compound; space group; case; functional; remark; result; lab value
GeSi13; #146; -; PET-OMAD-S (machine-learned potential); -; wavenumber of the lowest-lying optical phonon at the Brillouin zone centre (negative if imaginary) 124.7 1/cm; -
Mg3SeTe2; P3m1; -; PBEsol; -; wavenumber of the lowest-lying optical phonon at the Brillouin zone centre (negative if imaginary) 22.85 1/cm; -
TiRbCsCl6; #216; -; SevenNet-l3i5 (machine-learned potential); -; wavenumber of the lowest-lying optical phonon at the Brillouin zone centre (negative if imaginary) 31.82 1/cm; -
Zn3HgSeSTe2; #8; -; PET-OMat-S (machine-learned potential); -; wavenumber of the lowest-lying optical phonon at the Brillouin zone centre (negative if imaginary) 22.68 1/cm; -
Ga2TeSe; #164; -; r2SCAN+rVV10; -; wavenumber of the lowest-lying optical phonon at the Brillouin zone centre (negative if imaginary) 30.78 1/cm; -
CdPtSeTe; #123; -; PBEsol; -; wavenumber of the lowest-lying optical phonon at the Brillouin zone centre (negative if imaginary) 28.33 1/cm; -
corundum-type In2O3; -; +2% biaxial (0001) strain at constant perpendicular cell length; PBE; -; wavenumber of the lowest-lying optical phonon at the Brillouin zone centre (negative if imaginary) 110.8 1/cm; -
ZnMgO2; #59; (010) plane strained biaxially by +2%; PBEsol; -; "wavenumber of the lowest-lying optical phonon at the Brillouin zone centre (negative if imaginary) 114.3 1/cm; average electronic part of the relative permittivity 4.169"; -
NbSe2F; #19; -; SevenNet-l3i5 (machine-learned potential); -; wavenumber of the lowest-lying optical phonon at the Brillouin zone centre (negative if imaginary) 31.81 1/cm; -
GaInNAs; #8; -; LDA; -; wavenumber of the lowest-lying optical phonon at the Brillouin zone centre (negative if imaginary) 39.07 1/cm; -
InScAl2Sb4; Pmm2; -; PET-OMAD-S (machine-learned potential); -; wavenumber of the lowest-lying optical phonon at the Brillouin zone centre (negative if imaginary) 36.03 1/cm; -
GeSbCl; #156; -; PET-OMAD-S (machine-learned potential); doubtful: it relaxed to a cell whose proportions differ from the given one's by over 8%; wavenumber of the lowest-lying optical phonon at the Brillouin zone centre (negative if imaginary) 63.49 1/cm; -
MoWS2Se2; #187; (0001) plane strained biaxially by -3%; PBE+D3(BJ); -; "wavenumber of the lowest-lying optical phonon at the Brillouin zone centre (negative if imaginary) 32.09 1/cm; average electronic part of the relative permittivity 13.20; orientationally averaged refractive index in the long-wavelength limit 3.633"; -
Pb2ZrTiO6; P4/mmm; -; PBE; -; wavenumber of the lowest-lying optical phonon at the Brillouin zone centre (negative if imaginary) -274.4 1/cm; -
Zn2AuPd4Zr; #166; -; PET-MAD-S 1.6 (machine-learned potential); -; wavenumber of the lowest-lying optical phonon at the Brillouin zone centre (negative if imaginary) 40.87 1/cm; -
GaBN2; P-4m2; -; PET-OMAD-S+D3(BJ) (machine-learned potential); -; wavenumber of the lowest-lying optical phonon at the Brillouin zone centre (negative if imaginary) 329.4 1/cm; -
ZrHfS3Se; #156; (0001) plane strained biaxially by +3.6%; optB88-vdW; -; wavenumber of the lowest-lying optical phonon at the Brillouin zone centre (negative if imaginary) 21.69 1/cm; -
GaLaSrO4; #107; -; PBEsol; -; "wavenumber of the lowest-lying optical phonon at the Brillouin zone centre (negative if imaginary) 91.49 1/cm; average electronic part of the relative permittivity 4.492"; GaLaSrO4 (tetragonal, I4/mmm): electronic permittivity = 4.54 (along a, infrared reflectance)
Zr2SrPbO6; #38; -; SevenNet-0+D3(BJ) (machine-learned potential); -; wavenumber of the lowest-lying optical phonon at the Brillouin zone centre (negative if imaginary) -54.15 1/cm; -
SiGe; #51; -; LDA; -; wavenumber of the lowest-lying optical phonon at the Brillouin zone centre (negative if imaginary) 94.20 1/cm; -
AgLiBaGeSe4; #82; +3% strain applied along the [001] axis; PBEsol; -; wavenumber of the lowest-lying optical phonon at the Brillouin zone centre (negative if imaginary) 38.34 1/cm; -
Cu6SnPb; Pmm2; -; PET-MAD-S 1.6 (machine-learned potential); -; wavenumber of the lowest-lying optical phonon at the Brillouin zone centre (negative if imaginary) 70.58 1/cm; -
Zn2CdMgTe4; #6; -; PET-OMAD-S+D3(BJ) (machine-learned potential); -; wavenumber of the lowest-lying optical phonon at the Brillouin zone centre (negative if imaginary) 28.01 1/cm; -
GaIn3Se4; #156; -; PET-OMat-S+D3(BJ) (machine-learned potential); -; wavenumber of the lowest-lying optical phonon at the Brillouin zone centre (negative if imaginary) 17.55 1/cm; -
In2PAs; #115; -; PW91; -; wavenumber of the lowest-lying optical phonon at the Brillouin zone centre (negative if imaginary) 54.27 1/cm; -
hcp Li; #194; -; WC; -; wavenumber of the lowest-lying optical phonon at the Brillouin zone centre (negative if imaginary) 137.8 1/cm; -
WTi2SiO8; Pm; -; PET-OMat-S (machine-learned potential); -; wavenumber of the lowest-lying optical phonon at the Brillouin zone centre (negative if imaginary) 82.85 1/cm; -
epsilon-FeSi; -; +2.4% strain applied along the [001] axis; CHGNet 0.3.0 (machine-learned potential); -; wavenumber of the lowest-lying optical phonon at the Brillouin zone centre (negative if imaginary) 70.30 1/cm; -
TiHfO4; #119; (001) plane strained biaxially by +1.5%; PET-MAD-S 1.6 (machine-learned potential); -; wavenumber of the lowest-lying optical phonon at the Brillouin zone centre (negative if imaginary) -196.2 1/cm; -
cubic TiBaO3; -; +1% strain applied along the [110] axis; PBEsol; -; wavenumber of the lowest-lying optical phonon at the Brillouin zone centre (negative if imaginary) -218.3 1/cm; -
NiRu3; #187; (0001) plane strained biaxially by +2%; PET-OMat-S (machine-learned potential); -; wavenumber of the lowest-lying optical phonon at the Brillouin zone centre (negative if imaginary) 129.6 1/cm; -
Al2GaInN4; #111; -; MACE-MPA-0+D3(BJ) (machine-learned potential); -; wavenumber of the lowest-lying optical phonon at the Brillouin zone centre (negative if imaginary) 152.3 1/cm; -